According to r²SCAN+rVV10//rev-vdW-DF2, the reaction Al(CH3CH(CH2)CH3)* + H* → Al* + CH3CH(CH3)CH3* on Al-terminated D023-ZrAl3(110) (remark: the same calculation in rev-vdW-DF2 missed its lab check) has an activation energy relative to the separately adsorbed reactants of 1.86 eV.

According to RPBE//rev-vdW-DF2, Rh(CH$_{2}$CHCH$_{2}$)* + O* -> Rh* + CH$_{2}$CH(CH$_{2}$)O* on rhodium(100) (remark: the saddle is only one stage's, and another may be higher; DFT didn't follow the whole path) has an activation energy relative to the separately adsorbed reactants of 1.63 eV.

According to RPBE//rev-vdW-DF2, NH$_{3}$_ads + I_ads → NH$_{2}$_ads + HI_ads on the ScSi(010) surface (axes c < a < b) terminated by both Sc and Si (remark: a lower path, on which other bonds change too, may exist) has an activation energy relative to the separately adsorbed reactants of 2.26 eV.

According to RPBE//rev-vdW-DF2, the reaction Ir(cod)(Cp)* + O* → Ir(cyclo[CCHCHCHCH])(cod)* + OH* on Ir(100) (cod: 1,5-cyclooctadiene) (remark: a lower minimum lies just before the saddle) has an activation energy relative to the separately adsorbed reactants of 0.64 eV.